DFT results

HSE predicts that NbCo3Al2 (space group P4/mmm) (at 20 GPa) has a min. optical phonon freq. at Γ (imag. as negative) of 157.9 cm-1. MACE-MPA-0 (machine-learned potential) predicts that ScZnGaGe (space group Pmmm) has a min. optical phonon freq. at Γ (imag. as negative) of 101.4 cm-1. rVV10 gives Hf2ZrSe2Te4 (space group P3m1) (+0.8% uniaxial strain along [11-20]) a min. optical phonon freq. at Γ (imag. as negative) of 17.22 cm-1. GGA-PBEsol predicts that TiCu2Ir (space group Fm-3m) has a min. optical phonon freq. at Γ (imag. as negative) of 137.3 cm-1.